With DFT (PBE), we obtain for CdMnO2 (R-3m) (at 10 GPa) a change in cell volume of -5.953 %.